TASK predicts that a regular Si-Si bond with added 2 H near the interface of SiO2 on Si(001) (0.2 Å into the amorphous SiO2 from interface 2) (remark: one site in one model; one charge is only metastable; the passivant doesn't stay bonded at the defect; the defect moves or rebonds away from this site; its depth differs with its charge; the same calculation in HSE06 missed its lab check) has a defect level (+1/0) above E_V of silicon of -2.14 eV.
HISS predicts that S on Si's site near the interface of Si4O5N2 on Si(001) (2.9 Å into the Si from interface 1) (remark: one site in one model; the same calculation in HSE06 missed its lab check) has a defect level (+2/+1) above E_V of silicon of 0.38 eV and a defect level (+1/0) above E_V of silicon of 1.17 eV.
r2SCAN gives a silicon vacancy close to the Si(001)/Si2N2O interface (3.5 Å deep in Si, measured from interface 1) (remark: one site in one model; one charge is only metastable; a nearby site is lower; a lower state of another sort isn't counted; a broken-symmetry spin state; the same calculation in HSE06 missed its lab check) a defect level (+2/+1) above E_V of silicon of -0.33 eV and a defect level (-1/-2) above E_V of silicon of 0.86 eV.
TASK predicts that oxygen vacancy near the HfSiO4/Si(001) interface (2.9 Å inside the a-HfSiO4 layer, measured from interface 2 at the lower Si (001) face, site with 3 Hf neighbours) (remark: one site in one model; a metastable level in HSE06; includes a wider rearrangement of the stack; the carrier is trapped on other atoms nearby; not converged with the cell's size; a lower structure may be missing; the same calculation in HSE06 missed its lab check) has a defect level (+2/+1) above E_V of silicon of 0.87 eV.
TASK predicts that a vacant O site near the interface of the Hf0.5Zr0.5O2/SiO2 stack on the (001) face of Si (3.6 Å into the amorphous Hf0.5Zr0.5O2 from interface 2, the first interface of SiO2 with Hf0.5Zr0.5O2, at a site bonded to 1 Hf + 3 Zr) (remark: one site in one model; the defect moves or rebonds away from this site; not converged with the cell's size; a lower structure may be missing; the same calculation in HSE06 missed its lab check) has a defect level (+2/0) above E_V of silicon of 0.78 eV.